Ga2RuCoY (space group No. 119) by r2SCAN => net magnetization 0.01 Bohr magnetons per atom
AuAgCuMg3Y3 (space group No. 174) by r2SCAN => density of electronic states at ε_F 0.72 per eV per atom
Pd9Zr5P7 (space group No. 38) by r2SCAN => ρλ along the worst axis 80.3 ×10⁻¹⁶ Ω m²
Ru2TaY (space group No. 225) by r2SCAN => DOS(E_F) (with SOC) 0.14 per eV per atom, spin-orbit-corrected cohesive energy E_coh 6.32 eV/atom